| compound | space group | system | functional | remark | result |
|---|---|---|---|---|---|
| monoclinic PbMnBr₂I₂ | C2/m, monoclinic | - | rVV10 | - | arithmetic mean of the Voigt and Reuss shear moduli 9.16 GPa; Hill-averaged Young's modulus 23.80 GPa; highest spin magnetic moment among all atomic sites 4.486 μ_B; ν_H 0.299 |
| BeCd3S4 | I-42m | - | evGW0@PBEsol | - | calculated band-gap energy 2.75 eV |
| rhombohedral Cd₇S₆Se | R3m, rhombohedral | - | HSEsol+SOC | - | calculated E_g (direct) 1.417 eV |
| trigonal Ga₄N₂PAs | P3m1, trigonal | - | DFT (PBEsol) | - | lowest q = 0 optical phonon frequency ν_opt (minus sign if imaginary) 51.31 cm^-1 |
| ZrGa2Si | P4/mmm | - | PET-MAD-S 1.6 (machine-learned potential) | - | arithmetic mean of the Voigt and Reuss shear moduli 23.91 GPa; Hill-averaged Young's modulus 65.71 GPa; elastic modulus C11 151.6 GPa; elastic modulus C12 70.32 GPa; elastic modulus C13 76.22 GPa; elastic modulus C33 82.82 GPa |
| trigonal Cd₂HgZnSe₄ | P3m1, trigonal | constrained to the Cd₂HgZnS₄ lattice | BLYP | - | calculated E_g (direct) 0.328 eV |
| monoclinic MgZn₃S₄ | C2/m, monoclinic | - | hybrid DFT (HSE06) | without LO-TO splitting | highest phonon wavenumber at q = 0 (without LO–TO splitting) 308 cm^-1 |
| MgZr3 | I4/mmm | +1.5% biaxial strain in the (001) plane, other dimensions held | hybrid DFT (HSE06) | - | calculated band-gap energy 0.00 eV |